* cubic Ag₂PtCl₆ [#225], on the lattice of K2PtCl6: r2SCAN meta-GGA average nearest-neighbor distance 2.578 Å, average distance from the Ag site to its 12 nearest neighbors 3.461 Å